trigonal ZrNbCN (space group P3m1) was studied in TASK, where its near-Fermi-level density of states (DOS, window half-width ≈ 0.4 eV) equals 0.242 states/eV per atom.
A neutral In vacancy in MnCo4In (space group F-43m) (24-atom cell) was studied in r2SCAN+rVV10 (remark: doubtful), where its total spin magnetic moment of the cell equals 43.6 μB.
Within HSE12s, As substituting for Sb (site 1 of 3) in Al2PSb (space group Cm) (16.7% As) is found to have a computed largest Eg near the Fermi energy of 1.382 eV and a computed gap between the highest occupied and lowest unoccupied levels of 1.382 eV.
Substitutional Cd on the Ga site (Cd_Ga) (4-fold site) in rhombohedral Ba6Ga5N (space group R-3c) (1/10 substitution) was studied in HSE (remark: doubtful: the average over energy may be far from the value at the Fermi level itself, and can even change the other way), where its near-Fermi-level density of states (DOS, window half-width ≈ 0.4 eV) equals 0.408 states/eV per atom.
A neutral Mo vacancy (V_Mo) in orthorhombic TaW6Mo (space group Cmmm) (32-atom supercell, elemental reference states) was studied in r²SCAN, where its formation energy E_f equals 4.46 eV.
A (110)-oriented surface of tetragonal Ti2MoAu (space group P4/mmm) (film 6.8 angstroms in thickness) was studied in r2SCAN+SOC, where its γ_surf equals 2.08 J/m².
Within GGA-PBEsol, orthorhombic CaAg2Si2 (space group Fmmm) is found to have a near-Fermi-level density of states (DOS, window half-width ≈ 0.4 eV) of 0.289 states/eV per atom.
Within GGA-PBEsol, monoclinic Sr2PtI (space group P21/m) is found to have a bulk modulus B0 of 34 GPa.
Within MACE-MPA-0 (machine-learned potential), a neutral S vacancy (site 3 of 5) in Pb7S5SeTe (space group Cm) (42-atom cell, from the pure elements) is found to have a formation energy E_f of 1.81 eV.
Within r²SCAN, a (010)-oriented surface of orthorhombic V2Pt3Pd (space group Cmmm) (film 11.4 angstroms in thickness) is found to have a net magnetic moment μ of 0.66 μ_B/atom.
A neutral Mg-on-Si antisite (Mg_Si) (3-fold site) in tetragonal MgLaSi2 (space group I41/amd) (32 atoms per supercell) was studied in HISS, where its near-Fermi-level density of states (DOS, window half-width ≈ 0.4 eV) equals 0.178 states/eV per atom.
Within r²SCAN, monoclinic Sr7Ca3 (space group C2/m) is found to have a near-Fermi-level density of states (DOS, window half-width ≈ 0.4 eV) of 1.166 states/eV per atom.
A (110)-oriented surface of tetragonal Mg4Rh5Ge (space group P4/mmm) (film 4.3 angstroms in thickness) was studied in GGA-PBEsol, where its near-Fermi-level density of states (DOS, window half-width ≈ 0.2 eV) equals 1.360 states/eV per atom.
Within r²SCAN, the (001) surface of CsI4 (space group P21/c) (10.2 Å film) is found to have a nearest-neighbor distance averaged over all atoms of 3.090 Å, a distance between the top and bottom atomic planes of the slab of 9.050 Å and a min. internuclear distance of 2.812 Å.
tetragonal BeCdSnSiP4 (space group I-4) was studied in GGA-PBEsol, where its isotropic aggregate VS equals 3.276 km/s and its elastic-constant Debye temperature TD equals 397.1 K.
A neutral Hf vacancy (V_Hf) (8-fold site) in hexagonal Hf5Ge4 (space group P63/mcm) (36 atoms per supercell) was studied in r²SCAN, where its mean outward displacement of first-shell atoms from the defect site equals -0.009 Å and its max. displacement of host atoms equals 0.164 Å.
Pb substituting for Zr in Zr3O (space group R-3c) (1 in 24) was studied in GGA-PBEsol, where its substitutional energy equals 1.20 eV.
A (001)-oriented surface of orthorhombic Nb8Ir (space group Fmmm) (film 13.7 angstroms in thickness) was studied in r2SCAN+SOC, where its work function equals 4.58 eV.
A neutral Sb interstitial in HSbS2 (space group P-1) (32-atom cell) was studied in LDA, where its computed largest Eg near the Fermi energy equals 0.560 eV and its computed gap between the highest occupied and lowest unoccupied levels equals 0.000 eV.
Within PET-OMat-S (machine-learned potential), tetragonal Pt4Cu2InGa (space group I4/mmm) is found to have an isotropic aggregate VS of 2.083 km/s and an elastic-constant Debye temperature TD of 281.4 K.
Within r²SCAN, tetragonal MnNi6In (space group P4/mmm) is found to have a lattice constant a of 3.642 Å, a unit cell dimension c of 7.207 Å, a mass per unit volume of 9.066 g cm⁻³, a nearest-neighbor distance averaged over all atoms of 2.516 Å and an average distance between In and its 12 nearest neighbours of 2.611 Å.
The (110) surface of chalcopyrite AgGaS2 (space group I-42d) (8.0 Å film) was studied in GGA-PBEsol, where its γ_surf equals 0.42 J/m².
A (100)-oriented surface of orthorhombic Ca3RhCu (space group Pmmn) (film 12.6 angstroms in thickness) was studied in SOGGA (remark: doubtful: it includes the strain energy of another functional's geometry), where its γ_surf equals 0.94 J/m².
tetragonal La6ZnIn (space group I4/mmm) was studied in GGA-PBEsol, where its min. optical phonon freq. at Γ (imag. as negative) equals 48.07 cm^-1.